Calculated properties

Q: What does r2SCAN+U+rVV10 give for Rb2NiMnCl6 (R-3m)?
A: The effective density of valence states at 300 K is 2.8e+20 per cm³, the distance to the next valence band of its spin is 0.00 eV and the distance to the valence top of the other spin is 0.47 eV.

Q: What does r2SCAN+U give for NbFeCa2O6 (P2_1/c)?
A: The bulk modulus is 175 GPa.

Q: What does r2SCAN give for chalcopyrite CdGeP2?
A: The electrons per atom (filled shells, Cd 4d) is 10, the band centre from the valence band top (filled shells, Cd 4d) is -8.45 eV, the electrons per atom (filled shells, Ge 4s) is 1.3, the band centre from the valence band top (filled shells, Ge 4s) is -9.98 eV, the electrons per atom (filled shells, Ge 4p) is 2.4 and the electrons per atom (filled shells, P 3p) is 4.0.

Q: What does r2SCAN+rVV10 give for Na3TaSe3S (R3m)?
A: The nearest neighbours (Ta–S) is 2.27 Å, the nearest neighbours (Ta–Se) is 2.41 Å and the nearest neighbours (Na–S) is 2.79 Å.

Q: What does r2SCAN give for Sc6AsSe3S2 (C2/m)?
A: The elastic constant (C46) is 24.5 GPa.

Q: What does r2SCAN give for Ti3Pt2Ga4 (C2/m)?
A: The plasma frequency is 2.19 eV, the rms Fermi velocity is 2.89 ×10⁵ m/s, the resistivity times mean free path is 33.3 ×10⁻¹⁶ Ω m², the lowest plasma frequency is 2.08 eV, the highest plasma frequency is 2.36 eV and the resistivity times mean free path along best axis is 28.9 ×10⁻¹⁶ Ω m².

Task: estimate the r2SCAN+rVV10 result for BiAg6Br12 (R-3).
Answer: plasma frequency 0.76 eV, rms Fermi velocity 0.96 ×10⁵ m/s, resistivity times mean free path 86.1 ×10⁻¹⁶ Ω m², lowest plasma frequency 0.23 eV, highest plasma frequency 0.92 eV and resistivity times mean free path along best axis 59.8 ×10⁻¹⁶ Ω m²

Task: estimate the r2SCAN result for PdCu2Au9 (P4/mmm).
Answer: colour CIELAB (L*) 80, colour CIELAB (a*) 4, colour CIELAB (b*) 8 and colour CIELAB (C*) 9

Q: What does r2SCAN give for HfAu2Zn3 (P6/mmm)?
A: The states at the Fermi level per eV per atom of its element (Hf 5d) is 0.86, the states at the Fermi level per eV per atom of its element (Au 5d) is 0.079 and the states at the Fermi level per eV per atom of its element (Zn 3d) is 0.006.

Q: What does r2SCAN give for ZnGa4Al2 (P21/m)?
A: The mean Bader charge (Zn) is -0.09 e, the mean Bader charge (Ga) is -0.38 e and the mean Bader charge (Al) is 0.82 e.

Q: What does HSE06 give for SnMgBa2 (Fm-3m)?
A: The theoretical band gap with spin-orbit coupling is 0.00 eV.

Task: estimate the r2SCAN+U+rVV10 result for MnHg3O2F6 (P-3m1).
Answer: mean Bader basin volume (Hg) 21.7 Å³, mean Bader basin volume (Mn) 6.2 Å³, mean Bader basin volume (O) 15.1 Å³ and mean Bader basin volume (F) 14.4 Å³